{"formula": "FeCo3Pt3", "sg": "Cm, No. 8", "xc": "EAM (force field)", "modulus of rigidity (Hill average) [GPa]": 55.61, "E_Hill [GPa]": 153.2, "Poisson's ratio from the Hill-averaged bulk and shear moduli": 0.378, "isotropic aggregate VP [km s⁻¹]": 4.275, "transverse sound velocity vt of the polycrystalline aggregate [km s⁻¹]": 1.896, "Debye temperature derived from elastic moduli [K]": 274.2}
{"formula": "PtHgF6", "sg": "R-3, No. 148", "case": "+1.6% uniaxial strain along [0001]", "xc": "r²SCAN", "total energy per atom referenced to zero strain [meV atom⁻¹]": 0.195, "uniaxial stress σ (positive in tension) [GPa]": 0.420}
{"formula": "LiInGeS4", "sg": "I-4, No. 82", "xc": "HSE06", "theoretical bandgap energy [eV]": 3.75}
{"formula": "rorisite (CaFCl)", "sg": "P4/nmm", "case": "-1.2% biaxial strain in the (001) plane", "xc": "GW (G0W0@LDA)", "theoretical minimum vertical band gap [eV]": 8.925}
{"formula": "RbPrTe2", "sg": "R-3m, No. 166", "xc": "PBEsol", "calculated density [g/cm3]": 5.244, "average nearest-neighbor distance ⟨dNN⟩ [Å]": 3.272, "lattice parameter a [Å]": 4.574, "lattice parameter c [Å]": 25.25, "average nearest-neighbor distance at the 3-coordinate Te site [Å]": 3.154}
{"formula": "ScMn2Ga4", "sg": "I4/mmm, No. 139", "xc": "MACE-MPA-0 (machine-learned potential)", "bulk modulus [GPa]": 80}
{"formula": "Ba3ZrTi2O9", "sg": "Amm2, No. 38", "case": "at 12 GPa", "xc": "r2SCAN-L", "theoretical bandgap energy [eV]": 2.34}
{"formula": "Hf3TiS8", "case": "free-standing 2D crystal, +1.5% biaxial strain in its plane", "xc": "HISS", "theoretical minimum vertical band gap [eV]": 2.147}
{"formula": "Ba2OTe", "sg": "P4/nmm, No. 129", "case": "-3% biaxial strain in the (001) plane", "xc": "PBEsol", "photon energy at which the absorption coefficient reaches 10 μm⁻¹ [eV]": 2.770, "R at 589 nm [%]": 22.20, "refractive index n (λ = 589 nm)": 2.764, "589 nm extinction coefficient": 0.205, "refractive index n (λ = 193 nm)": 1.913, "193 nm extinction coefficient": 1.884}
{"formula": "C20H16Cl4Cu4N4", "sg": "P-1", "xc": "r2SCAN+D3(BJ)", "remark": "without LO-TO splitting", "highest-frequency Γ mode without LO–TO splitting [cm-1]": 3213}
{"formula": "SnBr2", "sg": "P-3m1", "case": "on the lattice of GeBr2", "xc": "BEEF-vdW", "stiffness matrix element C33 [GPa]": 28.80, "stiffness matrix element C44 [GPa]": 6.40, "Poisson's ratio from the Hill-averaged bulk and shear moduli": 0.351}
{"formula": "Sr3Ge2O7", "sg": "I4/mmm", "case": "-3% uniaxial strain along [110]", "xc": "r²SCAN", "atomic volume [Å³/atom]": 12.0}
{"formula": "SmCoSn", "sg": "P4/nmm, No. 129", "xc": "PET-OMat-S (machine-learned potential)", "stiffness matrix element C44 [GPa]": 16.74, "Poisson's ratio from the Hill-averaged bulk and shear moduli": 0.290, "isotropic aggregate VP [km s⁻¹]": 3.764, "transverse sound velocity vt of the polycrystalline aggregate [km s⁻¹]": 2.046, "Debye temperature derived from elastic moduli [K]": 240.2}
{"formula": "chalcopyrite zinc germanium diarsenide", "case": "at 2 GPa", "xc": "PBEsol", "hole conductivity effective mass (directional harmonic mean) [m_0]": 0.059, "lab value": "ZnGeAs2 (chalcopyrite, I-42d) at ambient pressure: hole mass 0.4 m_e"}
{"formula": "Zn4GaAlO7", "sg": "P63/mmc, No. 194", "xc": "MACE-MPA-0 (machine-learned potential)", "remark": "without LO-TO splitting", "highest-frequency Γ mode without LO–TO splitting [cm-1]": 612}
{"formula": "BaSrLuFeO6", "sg": "F-43m, No. 216", "xc": "TM", "conduction-band effective mass [m_0]": 0.73}